DFT results

amorphous InGaZnO4 of low density (5.24 g/cm³), Zn atom (neighbours O at 1.89, 1.95, 1.97 and 2.03 Å; nearest metal Ga at 2.88 Å; 3.46 Å from the defect) at an O vacancy (charge +2; the missing O was bonded to 2 Ga and 1 Zn; nearest metals Ga at 2.2 Å, Zn at 2.3 Å, Ga at 2.6 Å, Zn at 3.0 Å and Ga at 3.3 Å)
functional: HSE06 on r2SCAN geometries
remark: such values missed their lab check; a learned potential made the glass; the structure isn't a minimum in HSE06; includes a lasting rearrangement of the glass
⁶⁷Zn quadrupole coupling constant (C_Q): 20.9 MHz
EFG asymmetry parameter η: 0.80